At the LDA level, wurtzite GaN with 6.25% Be on the cation sublattice compensated by V_N on 2.08% of N sites (stress-free, one quasi-random Ga45Be3N47 cell) (remark: not checked against measurements) shows a thickness-mode electromechanical coupling coefficient kt² of 1.8 %. At the r²SCAN+rVV10 level, Lu-substituted wurtzite AlN (8.33% cation-site substitution) ((0001) film at 0% biaxial strain, one quasi-random Al44Lu4N48 cell) (remark: this method missed its lab check) shows a thickness-mode electromechanical coupling coefficient kt² of 9.1 %. At the LDA level, Mg/Ta co-substituted wurtzite AlN with cation-site fractions of 25% Mg and 12.5% Ta ((0001) film at +3% biaxial strain, one quasi-random Al30Mg12Ta6N48 cell) (remark: the same calculation in r2SCAN+rVV10 missed its lab check; functionals disagree widely) shows a thickness-mode electromechanical coupling coefficient kt² of 58.1 %. At the LDA level, wurtzite Al0.67Sc0.33N with Ca on 2.08% of the cation sites and Si on 2.08% of the cation sites (stress-free, one quasi-random Al30Sc16SiCaN48 cell) (remark: the same calculation in r2SCAN+rVV10 missed its lab check) shows a thickness-mode electromechanical coupling coefficient kt² of 25.5 %. According to r²SCAN, Sc-doped wurtzite AlN with Sc on 16.7% of cation sites, confined to alternate (0001) planes (stress-free, Al40Sc8N48 cell) (remark: the same calculation in r2SCAN+rVV10 missed its lab check) has a thickness-mode electromechanical coupling coefficient kt² of 9.9 %. At the r²SCAN+rVV10 level, Lu-substituted wurtzite GaN (8.33% cation-site substitution) ((0001) film at -3% biaxial strain, one quasi-random Ga44Lu4N48 cell) (remark: not checked against measurements) shows a thickness-mode electromechanical coupling coefficient kt² of 0.7 %. According to LDA, wurtzite Al0.67Sc0.33N with C on 4.17% of the anion sites and O on 4.17% of the anion sites (stress-free, one quasi-random Al32Sc16C2N44O2 cell) (remark: the same calculation in r2SCAN+rVV10 missed its lab check) has a thickness-mode electromechanical coupling coefficient kt² of 25.5 %. According to r²SCAN, Y-substituted wurtzite AlN (16.7% cation-site substitution) ((0001) film at -2% biaxial strain, one quasi-random Al40Y8N48 cell) (remark: the same calculation in r2SCAN+rVV10 missed its lab check) has a thickness-mode electromechanical coupling coefficient kt² of 5.3 %. According to LDA, wurtzite AlN with Gd on 16.7% of the cation sites ((0001) film at 0% biaxial strain, one quasi-random Al40Gd8N48 cell) (remark: the same calculation in r2SCAN+rVV10 missed its lab check) has a thickness-mode electromechanical coupling coefficient kt² of 9.3 %. According to r²SCAN+rVV10, wurtzite AlN ((0001) film at 0% biaxial strain) (remark: this method missed its lab check) has a thickness-mode electromechanical coupling coefficient kt² of 6.8 %. At the r²SCAN+rVV10 level, Ca/Ti co-substituted wurtzite AlN with cation-site fractions of 12.5% Ca and 12.5% Ti (stress-free, one quasi-random Al36Ca6Ti6N48 cell) (remark: this method missed its lab check) shows a thickness-mode electromechanical coupling coefficient kt² of 9.4 %. At the r²SCAN level, wurtzite Ga0.75Sc0.25N with Y on 8.33% of the cation sites (stress-free, one quasi-random Ga32Sc12Y4N48 cell) (remark: not checked against measurements) shows a thickness-mode electromechanical coupling coefficient kt² of 10.8 %.